MACE-MPA-0 (machine-learned potential) gives HgCdTe2 in R3m an energy relative to the P-4m2 ordering of -1.242 meV per atom.
PBE predicts that ordered CdSe0.5S0.5 in Ima2, orthorhombic has an energy relative to the P-4m2 ordering of 0.976 meV per atom.
r2SCAN predicts that PbSiGe2 in R3m, rhombohedral (remark: doubtful: it includes the strain energy of another functional's geometry) has an energy relative to the P-4m2 ordering of 20.28 meV per atom.
PBE predicts that ordered AlAs0.5Sb0.5 in Ima2, orthorhombic (remark: doubtful: it includes the strain energy of another functional's geometry) has an energy relative to the P-4m2 ordering of 3.022 meV per atom.
HSE06 gives TiSi3O8 in P-4m2, tetragonal (Pmm2 order) an energy relative to the P-4m2 ordering of 0.000 meV per atom.
PET-OMAD-S (machine-learned potential) gives ordered Al0.5Ga0.5P in Ima2, orthorhombic an energy relative to the P-4m2 ordering of -0.630 meV per atom.
PBE predicts that ordered Al0.5Ga0.5P0.5As0.5 in Fmm2, orthorhombic (remark: doubtful: it includes the strain energy of another functional's geometry) has an energy relative to the P-4m2 ordering of 0.104 meV per atom.
rSCAN predicts that ordered Ga0.5Al0.5Sb in F-43m, cubic (remark: doubtful: it includes the strain energy of another functional's geometry) has an energy relative to the P-4m2 ordering of -0.836 meV per atom.
PBE gives CuPt-ordered Ga2PAs in R3m an energy relative to the P-4m2 ordering of 1.880 meV per atom.
PBEsol gives ordered InSb0.5As0.5 in Ima2, orthorhombic an energy relative to the P-4m2 ordering of 1.620 meV per atom.
RPBE predicts that ordered Hf0.75Zr0.25O2 in C2/c, monoclinic (remark: doubtful: it includes the strain energy of another functional's geometry) has an energy relative to the P-4m2 ordering of 0.344 meV per atom.
WC predicts that ordered Rb1.5K1.5AgO in Pmmm, orthorhombic (remark: doubtful: it includes the strain energy of another functional's geometry) has an energy relative to the P-4m2 ordering of -2.077 meV per atom.
r2SCAN gives GaBP2 in P-4m2, tetragonal (Pmm2 order with 67% unlike pairs) (remark: doubtful: it includes the strain energy of another functional's geometry) an energy relative to the P-4m2 ordering of 15.45 meV per atom.
GFN1-xTB (tight binding) gives ordered AlP0.5As0.5 in F-43m, cubic (remark: doubtful: it includes the strain energy of another functional's geometry) an energy relative to the P-4m2 ordering of 2.726 meV per atom.
HSE03 gives ordered Hf0.25Zr0.75O2 in C2/c, monoclinic (remark: doubtful: it includes the strain energy of another functional's geometry) an energy relative to the P-4m2 ordering of -0.239 meV per atom.
PBE predicts that RbYCdN2 in P222 (remark: doubtful: it includes the strain energy of another functional's geometry) has an energy relative to the P-4m2 ordering of 111.0 meV per atom.
PBE gives ordered ZnS0.5Se0.5 in Ima2, orthorhombic an energy relative to the P-4m2 ordering of 1.242 meV per atom.
HSE06 gives ordered MgS0.5Se0.5 in Ima2, orthorhombic (remark: doubtful: it includes the strain energy of another functional's geometry) an energy relative to the P-4m2 ordering of 1.164 meV per atom.
PET-OMat-S (machine-learned potential) predicts that SnGe3 in C2/m has an energy relative to the P-4m2 ordering of -4.183 meV per atom.
PBE+D3 gives ordered Al0.5In0.5Sb in F-43m, cubic an energy relative to the P-4m2 ordering of 7.959 meV per atom.
PBEsol gives Zr3Ti3In2C2 in Pmmm (remark: doubtful: it includes the strain energy of another functional's geometry) an energy relative to the P-4m2 ordering of -30.08 meV per atom.
LDA gives LiAlI4 in I4_1md, tetragonal (remark: doubtful: it includes the strain energy of another functional's geometry) an energy relative to the P-4m2 ordering of -119.5 meV per atom.
PET-OMat-S (machine-learned potential) predicts that ordered In0.5Al0.5P in Ima2, orthorhombic has an energy relative to the P-4m2 ordering of 7.912 meV per atom.
PBE predicts that HfZrO4 in I41md (remark: doubtful: it includes the strain energy of another functional's geometry) has an energy relative to the P-4m2 ordering of -0.567 meV per atom.
LDA gives CuZnO2 in Ima2 (remark: doubtful: it includes the strain energy of another functional's geometry) an energy relative to the P-4m2 ordering of -13.49 meV per atom.
PBE gives CuPt-ordered AlGaAs2 in R3m an energy relative to the P-4m2 ordering of -0.883 meV per atom.
PBE gives ordered In0.25Ga0.75Sb in P-4m2, tetragonal (Pmm2 order) (remark: doubtful: it includes the strain energy of another functional's geometry) an energy relative to the P-4m2 ordering of -0.114 meV per atom.
RPBE gives Mn3Ru3In2C2 in P4mm, tetragonal (remark: doubtful: it includes the strain energy of another functional's geometry) an energy relative to the P-4m2 ordering of -10.48 meV per atom.
PBEsol+D3 predicts that InGaSb2 in Ima2 has an energy relative to the P-4m2 ordering of 3.232 meV per atom.
PBEsol gives ordered Mg0.5Zn0.5O in Ima2, orthorhombic an energy relative to the P-4m2 ordering of 1.436 meV per atom.